{"formula": "bare Ru(0001) surface", "case": "MoO2Cl2 adsorbed on a full inhibitor layer of butanethiol (bound by BuSH → C4H9S* + ½ H2; 5.7 per nm²), 1.57 nm² cell", "xc": "transition-state theory on r2SCAN+rVV10", "remark": "not checked against measurements; it binds more strongly between the inhibitors; rates may be too high at low temperature; with estimated vibrations", "Arrhenius activation energy of molecular desorption at 400 °C [eV]": 0.50, "lg(A/s⁻¹) for desorption of the undissociated molecule, T = 400 °C": 16.4, "decadic logarithm of the molecular desorption rate constant in s⁻¹ at 250 °C": 11.6, "decadic logarithm of the molecular desorption rate constant in s⁻¹ at 400 °C": 12.7}
{"formula": "amorphous Al2O3 with 7.2×10¹⁴ OH/cm²", "case": "dicarbonyl(methylcyclopentadienyl)(nitrosyl)molybdenum adsorbed on a full inhibitor layer of (dimethylamino)trimethylsilane (bound by SiMe3(NMe2) + H* → SiC3H9* + C2H7N; 2.7 per nm²), 1.11 nm² cell", "xc": "transition-state theory on optB88-vdW//r2SCAN+rVV10", "remark": "not checked against measurements; one patch of a glass that a learned potential made; the slab has a lower form; with estimated vibrations", "Arrhenius activation energy of molecular desorption at 250 °C [eV]": 0.83, "decadic logarithm of the molecular desorption rate constant in s⁻¹ at 150 °C": 8.0, "decadic logarithm of the molecular desorption rate constant in s⁻¹ at 250 °C": 9.9, "decadic logarithm of the molecular desorption rate constant in s⁻¹ at 350 °C": 11.2}
{"formula": "amorphous Si3N4 with 4.3 NH2 and 4.3 NH per 100 Å² of surface", "case": "MoCl5 adsorbed on a full inhibitor layer of pinacolborane (bound by HBpin + H* → BC6H12O2* + H2; 1.7 per nm²), less one molecule per cell,, 1.16 nm² cell", "xc": "transition-state theory on HSE06-D3(BJ)//r2SCAN+rVV10", "remark": "not checked against measurements; one patch of a glass that a learned potential made; the slab has a lower form; with estimated vibrations", "Arrhenius activation energy of molecular desorption at 400 °C [eV]": 1.60, "decadic logarithm of the molecular desorption rate constant in s⁻¹ at 250 °C": 4.3, "decadic logarithm of the molecular desorption rate constant in s⁻¹ at 400 °C": 7.7, "decadic logarithm of the molecular desorption rate constant in s⁻¹ at 550 °C": 9.9}
{"formula": "amorphous HfO2 with 6.7×10¹⁴ OH/cm²", "case": "H2O adsorbed on a full inhibitor layer of trichloro(propyl)silane (bound by Si(nPr)Cl3 + H* → SiC3H7Cl2* + HCl; 2.5 per nm²), 1.19 nm² cell", "xc": "transition-state theory on rev-vdW-DF2//r2SCAN+rVV10", "remark": "r2SCAN+rVV10 missed its lab check on layers' densities and losses; one patch of a glass that a learned potential made", "Arrhenius activation energy of molecular desorption at 250 °C [eV]": 0.52, "decadic logarithm of the molecular desorption rate constant in s⁻¹ at 150 °C": 9.7, "decadic logarithm of the molecular desorption rate constant in s⁻¹ at 250 °C": 10.9, "decadic logarithm of the molecular desorption rate constant in s⁻¹ at 350 °C": 11.7, "decadic logarithm of the molecular desorption rate constant in s⁻¹ at 450 °C": 12.2}
{"formula": "methylated a-SiO2 slab modeling SiOCH, bearing 2.8 Si-CH3 groups and 1.4 OH groups per nm²", "case": "tricarbonyl(trimethylenemethane)ruthenium adsorbed on a full inhibitor layer of bis(dimethylamino)dimethylsilane (bound by SiMe2(NMe2)2 + H* → SiC4H12N* + C2H7N; 0.7 per nm²), 1.45 nm² cell", "xc": "transition-state theory on r2SCAN+rVV10", "remark": "not checked against measurements; one patch of a glass that a learned potential made; the slab may have a lower form; with estimated vibrations", "Arrhenius activation energy of molecular desorption at 250 °C [eV]": 0.48, "lg(A/s⁻¹) for desorption of the undissociated molecule, T = 250 °C": 17.6, "decadic logarithm of the molecular desorption rate constant in s⁻¹ at 150 °C": 11.8, "decadic logarithm of the molecular desorption rate constant in s⁻¹ at 250 °C": 13.0}
{"formula": "model ruthenium native oxide, disordered RuO2 on Ru(0001), OH density 3.8 per nm²", "case": "tetrakis(dimethylamido)hafnium adsorbed, 1.57 nm² cell", "xc": "transition-state theory on r2SCAN+rVV10", "remark": "not checked against measurements; a structure isn't fully relaxed; includes a change of the surface's moments; includes a rearrangement of the surface; one patch of a glass that a learned potential made", "Arrhenius activation energy of molecular desorption at 250 °C [eV]": 3.65, "lg(A/s⁻¹) for desorption of the undissociated molecule, T = 250 °C": 22.7, "decadic logarithm of the molecular desorption rate constant in s⁻¹ at 150 °C": -20.9, "decadic logarithm of the molecular desorption rate constant in s⁻¹ at 250 °C": -12.5, "decadic logarithm of the molecular desorption rate constant in s⁻¹ at 350 °C": -6.9, "decadic logarithm of the molecular desorption rate constant in s⁻¹ at 450 °C": -2.8}
{"formula": "bare Mo(110) surface", "case": "MoCl5 adsorbed on a full inhibitor layer of trichloro(propyl)silane (bound by Si(nPr)Cl3 → SiC3H7* + 3 Cl*; 2.0 per nm²), 1.54 nm² cell", "xc": "transition-state theory on r2SCAN+rVV10", "remark": "not checked against measurements; the inhibitors move aside, over an unknown barrier; with estimated vibrations", "Arrhenius activation energy of molecular desorption at 400 °C [eV]": 2.20, "lg(A/s⁻¹) for desorption of the undissociated molecule, T = 400 °C": 18.1, "decadic logarithm of the molecular desorption rate constant in s⁻¹ at 250 °C": -3.2, "decadic logarithm of the molecular desorption rate constant in s⁻¹ at 400 °C": 1.6, "decadic logarithm of the molecular desorption rate constant in s⁻¹ at 550 °C": 4.6}
{"formula": "OH-terminated a-WO3 (4.1 OH/nm²) as a model for tungsten native oxide", "case": "(cyclopentadienyl)trimethoxohafnium adsorbed, 1.46 nm² cell", "xc": "transition-state theory on HSE06-D3(BJ)//r2SCAN+rVV10", "remark": "not checked against measurements; a structure isn't fully relaxed; one patch of a glass that a learned potential made; the adsorbed molecule has a nearly broken bond", "Arrhenius activation energy of molecular desorption at 250 °C [eV]": 1.53, "decadic logarithm of the molecular desorption rate constant in s⁻¹ at 150 °C": 4.6, "decadic logarithm of the molecular desorption rate constant in s⁻¹ at 250 °C": 8.1, "decadic logarithm of the molecular desorption rate constant in s⁻¹ at 350 °C": 10.4, "decadic logarithm of the molecular desorption rate constant in s⁻¹ at 450 °C": 12.1}
{"formula": "bare Cu(111) surface", "case": "H2O adsorbed on a full inhibitor layer of ethanethiol (bound by EtSH → C2H5S* + ½ H2; 6.1 per nm²), 1.48 nm² cell", "xc": "transition-state theory on r2SCAN+rVV10", "remark": "this method missed its lab check on layers' densities and losses", "Arrhenius activation energy of molecular desorption at 250 °C [eV]": 0.03, "lg(A/s⁻¹) for desorption of the undissociated molecule, T = 250 °C": 13.2, "decadic logarithm of the molecular desorption rate constant in s⁻¹ at 150 °C": 12.8, "decadic logarithm of the molecular desorption rate constant in s⁻¹ at 250 °C": 12.9, "decadic logarithm of the molecular desorption rate constant in s⁻¹ at 350 °C": 12.9, "decadic logarithm of the molecular desorption rate constant in s⁻¹ at 450 °C": 12.9}
{"formula": "bare W(110)", "case": "p-toluidine adsorbed, 1.13 nm² cell", "xc": "transition-state theory on r2SCAN+rVV10", "Arrhenius activation energy of molecular desorption at 250 °C [eV]": 3.81, "lg(A/s⁻¹) for desorption of the undissociated molecule, T = 250 °C": 20.4, "decadic logarithm of the molecular desorption rate constant in s⁻¹ at 150 °C": -25.0, "decadic logarithm of the molecular desorption rate constant in s⁻¹ at 250 °C": -16.3, "decadic logarithm of the molecular desorption rate constant in s⁻¹ at 350 °C": -10.4, "decadic logarithm of the molecular desorption rate constant in s⁻¹ at 450 °C": -6.2}
{"formula": "hydroxylated monoclinic ZrO2(-111), with 4.5 bridging OH per nm²", "case": "tricarbonyl(trimethylenemethane)ruthenium adsorbed on a full inhibitor layer of trimethoxy(propyl)silane (bound by Si(nPr)(OMe)3 + H* → SiC5H13O2* + CH4O; 2.3 per nm²), less one molecule per cell,, 1.33 nm² cell", "xc": "transition-state theory on rev-vdW-DF2//r2SCAN+rVV10", "remark": "not checked against measurements; with estimated vibrations", "Arrhenius activation energy of molecular desorption at 250 °C [eV]": 0.82, "decadic logarithm of the molecular desorption rate constant in s⁻¹ at 150 °C": 7.0, "decadic logarithm of the molecular desorption rate constant in s⁻¹ at 250 °C": 8.9, "decadic logarithm of the molecular desorption rate constant in s⁻¹ at 350 °C": 10.2}
{"formula": "TiN(111) covered by a complete O layer continuing the N sublattice, with H on one third of the O atoms", "case": "tetrakis(dimethylamido)hafnium adsorbed on a full inhibitor layer of trimethoxy(propyl)silane (bound by Si(nPr)(OMe)3 + H* → SiC5H13O2* + CH4O; 1.8 per nm²), 1.62 nm² cell", "xc": "transition-state theory on r2SCAN+rVV10", "remark": "not checked against measurements; with estimated vibrations", "Arrhenius activation energy of molecular desorption at 250 °C [eV]": 0.88, "lg(A/s⁻¹) for desorption of the undissociated molecule, T = 250 °C": 19.1, "decadic logarithm of the molecular desorption rate constant in s⁻¹ at 150 °C": 8.6, "decadic logarithm of the molecular desorption rate constant in s⁻¹ at 250 °C": 10.7, "decadic logarithm of the molecular desorption rate constant in s⁻¹ at 350 °C": 12.0}
{"formula": "amorphous Ta2O5 with 4.7×10¹⁴ OH/cm²", "case": "H2O adsorbed on a full inhibitor layer of (dimethylamino)trimethylsilane (bound by SiMe3(NMe2) + H* → SiC3H9* + C2H7N; 3.9 per nm²), 1.27 nm² cell", "xc": "transition-state theory on r2SCAN+rVV10", "remark": "this method missed its lab check on layers' densities and losses; one patch of a glass that a learned potential made; the slab has a lower form", "Arrhenius activation energy of molecular desorption at 250 °C [eV]": 0.67, "lg(A/s⁻¹) for desorption of the undissociated molecule, T = 250 °C": 16.4, "decadic logarithm of the molecular desorption rate constant in s⁻¹ at 150 °C": 8.4, "decadic logarithm of the molecular desorption rate constant in s⁻¹ at 250 °C": 9.9, "decadic logarithm of the molecular desorption rate constant in s⁻¹ at 350 °C": 11.0, "decadic logarithm of the molecular desorption rate constant in s⁻¹ at 450 °C": 11.7}